{"formula": "Hf2CoN2", "sg": "I4/mmm", "xc": "DFT (PBEsol)", "formation energy [eV per atom]": -1.53}
{"formula": "Na5LiO6", "sg": "R32", "xc": "MACE-MPA-0+D3(BJ) (machine-learned potential)", "formation energy [eV per atom]": -1.26}
{"formula": "Rb2InBr5", "sg": "P4/mmm", "xc": "DFT-LDA", "remark": "doubtful: it includes the strain energy of another functional's geometry", "formation energy [eV per atom]": -1.54}
{"formula": "Ba2Mg2AsPH2", "sg": "P31m", "xc": "r2SCAN meta-GGA", "formation energy [eV per atom]": -0.98}